When SrPdIn (P-62m) is calculated with LDA (remark: doubtful), the N(E) within ~0.2 eV of E<sub>F</sub> is 0.536 states/eV per atom.

When Fe7InN2 (Fm-3m) (+1.5% biaxial strain in the (001) plane) is calculated with LDA, the N(E) within ~0.2 eV of E<sub>F</sub> is 1.138 states/eV per atom, the spin polarisation of the electronic states near the Fermi level is -20.60 % and the max. atomic spin moment m<sub>s</sub> is 2.938 μB.